First-principles data

step MoCl4* + Si* → MoCl3* + SiCl* on Mo(321) with a preadsorbed Si coverage of 5.4 nm⁻², surface cell area 1.11 nm² / r2SCAN+rVV10//rev-vdW-DF2 (remark: the same calculation in rev-vdW-DF2 missed its lab check on clean surfaces' barriers; it may split as it lands) / activation barrier from the separately adsorbed reactants: 0.33 eV
the reaction Mo(N(CH3)2)4(NH2)* + H* → Mo(N(CH3)2)3(NH2)* + HN(CH3)2* on Mo/N-terminated β-Mo2N(001) / rev-vdW-DF2 (remark: this method missed its lab check) / activation barrier from the separately adsorbed reactants: 1.10 eV
reaction ZrBr4* + Al* → ZrBr3* + AlBr* on Al-terminated D023-ZrAl3(110) / RPBE//rev-vdW-DF2 (remark: the saddle is only one stage's, and another may be higher; the barrier may be too low, as DFT didn't follow the whole path; DFT didn't follow the whole path) / activation barrier from the separately adsorbed reactants: 0.85 eV
the reaction AlI* + H* → Al* + HI* on Al/Cu-terminated η2-CuAl(001) (axes b < c < a) / r2SCAN+rVV10//rev-vdW-DF2 (remark: the same calculation in rev-vdW-DF2 missed its lab check; the path's real top is probably higher; probably too high; only an estimate, as no saddle converged) / activation barrier from the separately adsorbed reactants: 1.73 eV
reaction HfCp2Cl2* + SiI3* → HfCp2Cl* + SiClI3* on Si-terminated HfSi(210) (axes b < c < a) / r2SCAN+rVV10//rev-vdW-DF2 (remark: the same calculation in rev-vdW-DF2 missed its lab check; an adsorbate has partly split; only an estimate, as no saddle converged) / activation barrier from the separately adsorbed reactants: 1.73 eV
reaction Ir(cod)(Cp)* + H* → Ir(cod)* + CpH* on Ir(100), cod: 1,5-cyclooctadiene / rev-vdW-DF2 (remark: this method missed its lab check; the path may rise further; only an estimate, as no saddle converged) / activation barrier from the separately adsorbed reactants: 0.41 eV
WOF4* + H* → WOF3* + HF* on Si-terminated tetragonal WSi2(112) at a precoverage of 7.2 H/nm², surface cell area 1.24 nm² / RPBE//rev-vdW-DF2 (remark: the layer rearranges into a higher form than its reference, and a lower one may exist) / activation barrier from the separately adsorbed reactants: 1.62 eV
RuO(OH) + H → RuO + H2O reaction with all species adsorbed on Al/Ru-terminated RuAl(110) / RPBE//rev-vdW-DF2 (remark: the saddle is only one stage's, and another may be higher; DFT didn't follow the whole path) / activation barrier from the separately adsorbed reactants: 1.68 eV